Calculated properties

Bi2OS2 [P4/nmm], Bi vacancy, site 2c at 0.25 0.25 0.63, in the growth that favours it most | r²SCAN+rVV10 with HSE06 band edges (remark: further charges may be stable) | formation energy with Fermi level at valence band top (charge +3): 0.99 eV | formation energy with Fermi level at valence band top (charge +2): 1.13 eV | formation energy with Fermi level at valence band top (charge +1): 1.07 eV | formation energy with Fermi level at valence band top (charge 0): 1.95 eV | formation energy with Fermi level at valence band top (charge -1): 2.25 eV | formation energy with Fermi level at valence band top (charge -3): 3.44 eV
SrAl2S4 [Fddd], Cl on S's site, site 32h at 0.0 0.25 0.67, in the growth that favours it most | r²SCAN with HSE06 band edges | formation energy with Fermi level at valence band top (charge +1): -1.80 eV | formation energy with Fermi level at valence band top (charge 0): 2.05 eV | formation energy with Fermi level at valence band top (charge -1): 5.64 eV | formation energy with Fermi level at valence band top (charge -2): 10.22 eV | formation energy with Fermi level at valence band top (charge -3): 15.21 eV
RhSr₂SbO₆ [P2₁/c], silicon dopant on an antimony site, under the most favorable growth conditions for the defect | r²SCAN with HSE06 band edges | formation energy with Fermi level at valence band top (charge 0): 3.82 eV | formation energy with Fermi level at valence band top (charge -1): 3.94 eV
CdAg₂GeTeSe₃ [Cm], antimony dopant on a germanium site, under the most favorable growth conditions for the defect | r²SCAN+rVV10 with HSE06 band edges | formation energy with Fermi level at valence band top (charge +1): 0.48 eV | formation energy with Fermi level at valence band top (charge 0): 0.95 eV | formation energy with Fermi level at valence band top (charge -1): 1.80 eV
GaInS₃ [Cmc2₁], sulfur antisite on the gallium site, under the most favorable growth conditions for the defect | r²SCAN+rVV10 with HSE06 band edges | formation energy with Fermi level at valence band top (charge +3): -0.41 eV | formation energy with Fermi level at valence band top (charge +2): 0.28 eV | formation energy with Fermi level at valence band top (charge +1): 0.59 eV | formation energy with Fermi level at valence band top (charge 0): 1.65 eV | formation energy with Fermi level at valence band top (charge -1): 3.09 eV | formation energy with Fermi level at valence band top (charge -2): 6.17 eV
La₂SrS₂F₄ [I4/mmm], yttrium dopant on a strontium site, under the most favorable growth conditions for the defect | r²SCAN with HSE06 band edges (remark: further charges may be stable) | formation energy with Fermi level at valence band top (charge +1): -2.39 eV | formation energy with Fermi level at valence band top (charge 0): 0.31 eV
Zn₄TeSe₃ [R3m], native selenium interstitial, under the most favorable growth conditions for the defect | r²SCAN+rVV10 with HSE06 band edges (remark: further charges may be stable) | formation energy with Fermi level at valence band top (charge 0): 2.72 eV | formation energy with Fermi level at valence band top (charge -2): 5.88 eV
In₂O₅P [P1̄], fluorine dopant on an oxygen site, 2i site at (0.26, 0.99, 0.04), under the growth conditions most favorable for the defect | r²SCAN with HSE06 band edges | formation energy with Fermi level at valence band top (charge +1): -2.31 eV | formation energy with Fermi level at valence band top (charge 0): 0.98 eV
Cd₃Se₂S [Cc], fluorine dopant on a sulfur site, under the most favorable growth conditions for the defect | r²SCAN+rVV10 with HSE06 band edges | formation energy with Fermi level at valence band top (charge +1): -0.24 eV | formation energy with Fermi level at valence band top (charge 0): 1.43 eV | formation energy with Fermi level at valence band top (charge -1): 3.20 eV
luzonite-type Ga₃InN₄, vacancy on the gallium sublattice, assuming phase equilibrium with the bulk decomposition products | r²SCAN with HSE06 band edges (remark: further charges may be stable) | formation energy with Fermi level at valence band top (charge -3): 11.60 eV
YBa₂HO₃ [P4/nmm], vacancy on the hydrogen sublattice, under the most favorable growth conditions for the defect | r²SCAN with HSE06 band edges | formation energy with Fermi level at valence band top (charge +1): -3.07 eV | formation energy with Fermi level at valence band top (charge 0): 0.13 eV | formation energy with Fermi level at valence band top (charge -1): 4.11 eV
4H-GaSe, nitrogen dopant on a selenium site, 2b position, (x, y, z) = (1/3, 2/3, 0.61), growth chemical potentials giving the defect its lowest E_form | r²SCAN+rVV10 with HSE06 band edges | formation energy with Fermi level at valence band top (charge 0): 2.31 eV | formation energy with Fermi level at valence band top (charge -1): 2.44 eV
cubic BAs [F4̄3m], boron antisite on the arsenic site, under the most favorable growth conditions for the defect | r²SCAN with HSE06 band edges (remark: further charges may be stable) | formation energy with Fermi level at valence band top (charge 0): 3.23 eV | formation energy with Fermi level at valence band top (charge -1): 3.50 eV | formation energy with Fermi level at valence band top (charge -2): 4.06 eV
Ba2ZnSb2 [Ibam], Al on Zn's site, in the growth that favours it most | r²SCAN+rVV10 with HSE06 band edges | formation energy with Fermi level at valence band top (charge +1): -0.26 eV | formation energy with Fermi level at valence band top (charge 0): 0.51 eV
SrCaNF [R3m], La on Sr's site, in the growth that favours it most | r²SCAN with HSE06 band edges (remark: further charges may be stable) | formation energy with Fermi level at valence band top (charge +1): -1.75 eV | formation energy with Fermi level at valence band top (charge -1): 3.63 eV
chalcopyrite SnZnN₂, vacancy on the nitrogen sublattice, assuming phase equilibrium with the bulk decomposition products | r²SCAN with HSE06 band edges | formation energy with Fermi level at valence band top (charge +1): -0.34 eV | formation energy with Fermi level at valence band top (charge 0): 0.83 eV